DFT results

Pb(Bi) in a sheet of SiBiTe3 (1-in-6 replacement) was studied in rMS-RPBEl (remark: doubtful: it includes the strain energy of another functional's geometry), where its substitution energy E_sub equals 0.3 eV.
Within SCAN+rVV10, Hg substituting for Au (next to 2 Au and 8 Cu) in Au5Cu4Al (P4/mmm) (1 in 20) (remark: doubtful: it includes the strain energy of another functional's geometry) is found to have a substitution energy E_sub of 0.5 eV.
Within r2SCAN, Sr(Ca) in CaRuZn (C2/m, No. 12) (1-in-12 replacement) is found to have a substitution energy E_sub of 0.6 eV.
Ti substituting for Mo in Mo3Te4 (R-3) (1 in 12) was studied in PBEsol, where its substitution energy E_sub equals -0.7 eV.
Ge substituting for Si in orthorhombic BeSiN2 (Pna21) (1 in 8) was studied in PET-OMat-S (machine-learned potential), where its substitution energy E_sub equals 2.5 eV.
Within PBEsol, Cu(Pd) (next to 4 Mn and 8 Pt) in MnPt4Pd3 (C2/m, No. 12) (1-in-12 replacement) is found to have a substitution energy E_sub of 0.0 eV.
Within HSE06, Cl(O) (next to 2 Ti) in Sr3NbTi2O9 (P-3m1, No. 164) (1-in-27 replacement) is found to have a substitution energy E_sub of 4.0 eV.
Bi(Hf) (15-fold site) in Hf3AlN (Cmcm, No. 63) (1-in-18 replacement) was studied in OFR2 (remark: doubtful: it includes the strain energy of another functional's geometry), where its substitution energy E_sub equals 3.3 eV.
Zn(Cu) (site 2 of 5) in SrZrCu10 (Pmmm, No. 47) (1-in-20 replacement) was studied in HSE06, where its substitution energy E_sub equals -0.3 eV.
Within HSE06, P(O) (next to 2 Ta) in cubic pyrochlore calcium pyrotantalate (1-in-28 replacement) is found to have a substitution energy E_sub of 8.3 eV.
Within HSE06, Cu(Cd) (site 2 of 2) in Cd2Zn3Te5 (Cm, No. 8) (1-in-6 replacement) (remark: doubtful: it includes the strain energy of another functional's geometry) is found to have a substitution energy E_sub of 1.5 eV.
Pt(Ge) in stannite-type CZGeS (1-in-4 replacement) was studied in SG4, where its substitution energy E_sub equals 1.9 eV.
Within r2SCAN, Cd(In) (site 3 of 3) in Ca2In8Ga (Cmmm, No. 65) (1-in-24 replacement) is found to have a substitution energy E_sub of 0.0 eV.
Within N12, Hf(Sc) in Sc2CrSbO8 (Cmmm, No. 65) (1-in-8 replacement) (remark: doubtful: it includes the strain energy of another functional's geometry) is found to have a substitution energy E_sub of -1.9 eV.
Within r2SCAN+SOC, Ga substituting for Pt in NbPt2 (Immm) (1 in 18) (remark: doubtful: it includes the strain energy of another functional's geometry) is found to have a substitution energy E_sub of 0.3 eV.
Ge substituting for As (site 1 of 3) in Al5As3Sb2 (R3m) (1 in 21) was studied in r2SCAN (remark: doubtful), where its substitution energy E_sub equals 1.6 eV.